DFT (PBEsol) run on ordered Hf0.5Ti1.5N2Se [Cm, No. 8] finished: volume per atom = 13.1 A^3/atom
hybrid DFT (HSE06) run on Na4In3RhSe8 [R-3m, No. 166] finished: computed bandgap energy = 1.46 eV
DFT (r2SCAN) run on Ag2NiGaF8(010) surface [Cmmm, No. 65], 7.4 Å thick layer finished: WF = 7.46 eV
SG4 run on Sc3NiAl5(10-10) surface [P-62m, No. 189], 11.6 Å thick layer finished: density of states within about 0.2 eV of the Fermi energy = 0.681 states/eV per atom
DFT (r2SCAN) run on zinc(II) sulfide (ZnS) [P3m1, No. 156], Se_Zn (site 1 of 8), substituted fraction x = 1/24 finished: energy of substitution = 4.07 eV
rev-vdW-DF2 run on La2Ir3Ga [R-3m, No. 166], V_La^{0}, 24-atom supercell finished: density of states within about 0.4 eV of the Fermi energy = 0.590 states/eV per atom
v2-sregTM run on aluminum (Al) [I4/mmm, No. 139], Ir_Al, 6.25% Ir doping finished: density of states within about 0.4 eV of the Fermi energy = 0.403 states/eV per atom
hybrid DFT (HSE06) run on ordered K2.5Rb0.5AuBr2 [C2, No. 5] finished: volume per atom = 39.0 A^3/atom
r2SCAN+SOC run on ordered Ta0.5Nb1.5CN [P-6m2, No. 187] (remark: doubtful: it includes the strain energy of another functional's geometry) finished: ΔE_f = -0.97 eV per atom
MACE-MPA-0 (machine-learned potential) run on Ba2SrO3 [Fddd, No. 70], S_O (site 1 of 2), substituted fraction x = 1/12 finished: energy of substitution = 1.76 eV
DFT (r2SCAN) run on La6PtZn5 [Cmmm, No. 65] finished: volume per atom = 26.1 A^3/atom
AM05 run on inverse perovskite Sc3InN, Pd_In, 25% Pd doping finished: density of states within about 0.4 eV of the Fermi energy = 0.571 states/eV per atom